First-principles data

Within optB88-vdW on rev-vdW-DF2 geometries, an ordered monolayer of the phosphonic acid C11H25O4P (R-PO(OH)2 → RPO3H* + ½ H2, R = 11-hydroxyundecyl) on bare W(110) surface (4.04 molecules per nm², 2 per cell) (remark: not checked against measurements) is found to have a per-molecule reaction energy ΔEr (from the uncoated surface and gaseous reactant, ΔEr < 0 favorable) of -4.07 eV.
An ordered monolayer of the phosphonic acid C11H25O3P (R-PO(OH)2 → RPO3H* + ½ H2, R = undecyl) on bare Cu(100) surface (3.94 molecules per nm², 1 per cell) was studied in optB88-vdW on rev-vdW-DF2 geometries (remark: not checked against measurements), where its per-molecule reaction energy ΔEr (from the uncoated surface and gaseous reactant, ΔEr < 0 favorable) equals -2.96 eV.
An ordered monolayer of the aminosilane C16H21NSi (O-H* + R-SiMe2(NMe2) → O-SiMe2R* + HNMe2, R = biphenyl-4-yl) on α-quartz SiO2(0001) with 9.7 geminal silanols per nm² (3.25 molecules per nm², 2 per cell) was studied in r2SCAN+rVV10 on rev-vdW-DF2 geometries (remark: not checked against measurements), where its per-molecule reaction energy ΔEr (from the uncoated surface and gaseous reactant, ΔEr < 0 favorable) equals -0.56 eV.
An ordered monolayer of the carboxylic acid C12H24O2 (R-COOH → RCOO* + H*, R = undecyl, H* on a surface anion) on bare (0001) surface of α-Al2O3 (3.41 molecules per nm², 2 per cell) was studied in rev-vdW-DF2 (remark: not checked against measurements), where its per-molecule reaction energy ΔEr (from the uncoated surface and gaseous reactant, ΔEr < 0 favorable) equals -3.12 eV and its reaction energy per unit area relative to the uncoated surface and gas-phase molecules (negative = favorable) equals -10.6 eV/nm².
Within optB88-vdW on rev-vdW-DF2 geometries, an ordered monolayer of the thiol C12H10S (R-SH → RS* + H*, R = biphenyl-4-yl, H* on a surface anion) on clean TiO2 anatase (101) (5.17 molecules per nm², 2 per cell) (remark: not checked against measurements) is found to have a per-molecule reaction energy ΔEr (from the uncoated surface and gaseous reactant, ΔEr < 0 favorable) of -1.18 eV.
Within BEEF-vdW on rev-vdW-DF2 geometries, an ordered monolayer of the alkyne C8H6 (R-C≡CH → RCC* + ½ H2, R = phenyl) on bare Mo(110) (4.77 molecules per nm², 2 per cell) (remark: not checked against measurements) is found to have a per-molecule reaction energy ΔEr (from the uncoated surface and gaseous reactant, ΔEr < 0 favorable) of -3.04 eV and a WF of the uncoated surface of 4.78 eV.
Within rev-vdW-DF2, an ordered monolayer of the alkyne C10H18 (Si-H* + R-C≡CH → Si-CH=CHR*, R = octyl) on Si(111), with one H on each top Si atom (3.13 molecules per nm², 2 per cell) (remark: not checked against measurements) is found to have a per-molecule reaction energy ΔEr (from the uncoated surface and gaseous reactant, ΔEr < 0 favorable) of -2.53 eV and a reaction energy per unit area relative to the uncoated surface and gas-phase molecules (negative = favorable) of -7.9 eV/nm².
Within optB88-vdW on rev-vdW-DF2 geometries, an ordered monolayer of the thiol C10H5F17S (R-SH → RS* + ½ H2, R = 1H,1H,2H,2H-perfluorodecyl) on bare Ag(111) surface (2.32 molecules per nm², 1 per cell) (remark: not checked against measurements; without the metal adatoms that real thiolates bind) is found to have a per-molecule reaction energy ΔEr (from the uncoated surface and gaseous reactant, ΔEr < 0 favorable) of -1.84 eV.